Computed values

Zn2TeSe (R3m), interstitial hydrogen atom (H_{i}) | r2SCAN+rVV10 with HSE06 band edges | emission width at 300 K (electron capture at charge 0): 0.42 eV